{"compound": "hydroxylated α-Al2O3(0001) (15.3 nm⁻² bridging OH) with 5.1 nm⁻² of the OH exchanged for Cl", "system": "reaction OH(surface) + 1/2 Cl2(g) → Cl(surface) + 1/2 O2(g) + 1/2 H2(g), cell area 1.37 nm²", "method": "HSE06//r2SCAN+rVV10", "remark": "not checked against measurements; a rebuilt layer, which a real surface needn't reach", "ΔEr averaged over coverage from 0 to this value [eV]": 1.88}
{"compound": "initially bare C-type (bixbyite) In2O3(111) after HBr adsorption to a surface coverage of 10.1 per square nanometer", "system": "reaction HBr(g) → HBr(surface, split or whole), cell area 1.78 nm²", "method": "RPBE//r2SCAN+rVV10", "remark": "not checked against measurements; a rebuilt layer, which a real surface needn't reach", "ΔEr averaged over coverage from 0 to this value [eV]": -0.89, "average reaction energy from 6.8 per nm² to this coverage [eV]": -0.32}
{"compound": "rearranged form of amorphous InGaZnO4 with OH, after replacing 6.9 OH per nm² by F", "system": "reaction OH(surface) + 1/2 F2(g) → F(surface) + 1/2 O2(g) + 1/2 H2(g), 1.16 nm² cell", "method": "RPBE//r2SCAN+rVV10", "remark": "not checked against measurements; one patch of a glass that a learned potential made", "ΔEr averaged over coverage from 0 to this value [eV]": -0.56}
{"compound": "hydroxylated rutile SnO2(110), with 4.7 terminal OH and 4.7 bridging OH per nm², after replacing 4.7 OH per nm² by Cl", "system": "reaction OH(surface) + 1/2 Cl2(g) → Cl(surface) + 1/2 O2(g) + 1/2 H2(g), cell area 1.29 nm²", "method": "HSE06//r2SCAN+rVV10", "remark": "not checked against measurements; sensitive to the slab's thickness", "ΔEr averaged over coverage from 0 to this value [eV]": 1.35}